Simulation summary

Task: estimate the HSE06 result for a defect pair of a substitutional Cl impurity at the C site and a substitutional Mg impurity at the Si site in 4H-SiC (4H polytype, charge 0, spin 1/2, on the hexagonal site of C and the quasi-cubic site of Si, about C1 symmetry, nucleus: Si with 3 C at 1.83 Å, 1 Cl at 2.47 Å and 3 Si at 2.61 to 2.64 Å, with the most spin) (remark: the isotropic part lacks core polarization).
Answer: weakest principal silicon-29 hyperfine coupling -63.8 MHz, intermediate-magnitude principal value of the ²⁹Si hyperfine tensor -63.8 MHz and ²⁹Si HF tensor principal value Aii (largest in magnitude) -206 MHz

Q: What does HSE06 give for In on Si's site next to Pt on Si's site in diamond cubic Si (Fd-3m) (charge 0, spin 1/2, about Cs symmetry, nucleus: Si with 4 Si at 2.34 to 2.36 Å, 6.13 Å from the atom with the most spin, mean of 2 alike) (remark: the isotropic part lacks core polarization)?
A: The weakest principal silicon-29 hyperfine coupling is -15.8 MHz, the intermediate-magnitude principal value of the ²⁹Si hyperfine tensor is -16.6 MHz and the ²⁹Si HF tensor principal value Aii (largest in magnitude) is -31.0 MHz.